{"formula": "cubic TiCoRuZn", "sg": "F-43m", "xc": "r2SCAN", "average Bader charge of Ti [e]": 1.41, "average Bader charge of Co [e]": -0.44, "average Bader charge of Ru [e]": -1.07, "average Bader charge of Zn [e]": 0.10}
{"formula": "orthorhombic Sc6SbS4", "sg": "Cmcm", "xc": "r2SCAN", "average Bader charge of Sc [e]": 1.45, "average Bader charge of Sb [e]": -1.97, "average Bader charge of S [e]": -1.69}
{"formula": "orthorhombic Pd3Cu2In", "sg": "Cmmm", "xc": "r2SCAN", "average Bader charge of Pd [e]": -0.38, "average Bader charge of Cu [e]": 0.21, "average Bader charge of In [e]": 0.73}
{"formula": "orthorhombic YbYSe3", "sg": "Cmcm", "xc": "r2SCAN+rVV10", "average Bader charge of Yb [e]": 1.74, "average Bader charge of Y [e]": 1.97, "average Bader charge of Se [e]": -1.23}
{"formula": "monoclinic HfNbSe4", "sg": "P2/m", "xc": "r2SCAN+rVV10", "average Bader charge of Hf [e]": 2.00, "average Bader charge of Nb [e]": 1.68, "average Bader charge of Se [e]": -0.92}
{"formula": "tetragonal Ti3Ga", "sg": "I4/mmm", "xc": "r2SCAN", "average Bader charge of Ti [e]": 0.53, "average Bader charge of Ga [e]": -1.58}
{"formula": "cubic ordered Hf0.25Zr0.75P", "sg": "Pm-3m", "xc": "r2SCAN", "average Bader charge of Hf [e]": 1.82, "average Bader charge of Zr [e]": 1.74, "average Bader charge of P [e]": -1.76}
{"formula": "Ba2SnN2", "sg": "Cmce", "xc": "r2SCAN", "average Bader charge of Ba [e]": 1.37, "average Bader charge of Sn [e]": 0.60, "average Bader charge of N [e]": -1.67}
{"formula": "tetragonal ThPtSi", "sg": "I41md", "xc": "r2SCAN", "average Bader charge of Th [e]": 1.94, "average Bader charge of Pt [e]": -1.91, "average Bader charge of Si [e]": -0.03}
{"formula": "monoclinic rubidium iron pyrophosphate", "sg": "P21/c", "xc": "r2SCAN+U", "average Bader charge of Rb [e]": 0.90, "average Bader charge of Fe [e]": 2.09, "average Bader charge of P [e]": 3.88, "average Bader charge of O [e]": -1.54}
{"formula": "cubic HfPtCuAl", "sg": "F-43m", "xc": "r2SCAN", "average Bader charge of Hf [e]": 1.72, "average Bader charge of Pt [e]": -2.65, "average Bader charge of Cu [e]": -0.59, "average Bader charge of Al [e]": 1.52}
{"formula": "orthorhombic HfZnGa", "sg": "Imma", "xc": "r2SCAN", "average Bader charge of Hf [e]": 1.09, "average Bader charge of Zn [e]": -0.45, "average Bader charge of Ga [e]": -0.64}
{"formula": "orthorhombic RbLuHgTe3", "sg": "Cmcm", "xc": "r2SCAN+rVV10", "average Bader charge of Rb [e]": 0.80, "average Bader charge of Lu [e]": 1.84, "average Bader charge of Hg [e]": 0.01, "average Bader charge of Te [e]": -0.88}
{"formula": "orthorhombic RbBeAsO4", "sg": "Pna21", "xc": "r2SCAN", "average Bader charge of Rb [e]": 0.89, "average Bader charge of Be [e]": 1.77, "average Bader charge of As [e]": 2.88, "average Bader charge of O [e]": -1.38}
{"formula": "triclinic Co5CrO12", "sg": "P-1", "xc": "r2SCAN+U+rVV10", "average Bader charge of Co [e]": 1.68, "average Bader charge of Cr [e]": 2.10, "average Bader charge of O [e]": -0.88}
{"formula": "tetragonal CaScIn2", "sg": "P4/mmm", "xc": "r2SCAN", "average Bader charge of Ca [e]": 1.29, "average Bader charge of Sc [e]": 1.36, "average Bader charge of In [e]": -1.33}
{"formula": "orthorhombic Fe2Sn", "sg": "Pnma", "xc": "r2SCAN", "average Bader charge of Fe [e]": 0.06, "average Bader charge of Sn [e]": -0.11}
{"formula": "orthorhombic LaY8", "sg": "Fmm2", "xc": "r2SCAN", "average Bader charge of La [e]": -0.33, "average Bader charge of Y [e]": 0.10}
{"formula": "Y2Rh5InGa2", "sg": "P4/mbm", "xc": "r2SCAN", "average Bader charge of Y [e]": 1.74, "average Bader charge of Rh [e]": -0.88, "average Bader charge of In [e]": 0.46, "average Bader charge of Ga [e]": 0.22}
{"formula": "tetragonal BaAuGe3", "sg": "I4mm", "xc": "r2SCAN", "average Bader charge of Ba [e]": 1.30, "average Bader charge of Au [e]": -0.87, "average Bader charge of Ge [e]": -0.14}
{"formula": "orthorhombic Mg3MnO4", "sg": "Pmmm", "xc": "r2SCAN+U", "average Bader charge of Mg [e]": 1.75, "average Bader charge of Mn [e]": 1.47, "average Bader charge of O [e]": -1.68}
{"formula": "tetragonal Ti5Ga2Sb", "sg": "I4/mcm", "xc": "r2SCAN", "average Bader charge of Ti [e]": 0.98, "average Bader charge of Ga [e]": -1.52, "average Bader charge of Sb [e]": -1.86}
{"formula": "Ba3Zn2", "sg": "P4/mmm", "xc": "r2SCAN", "average Bader charge of Ba [e]": 0.77, "average Bader charge of Zn [e]": -1.15}
{"formula": "monoclinic LaMn2AsN2", "sg": "P21/m", "xc": "r2SCAN", "average Bader charge of La [e]": 1.92, "average Bader charge of Mn [e]": 0.81, "average Bader charge of As [e]": -0.83, "average Bader charge of N [e]": -1.35}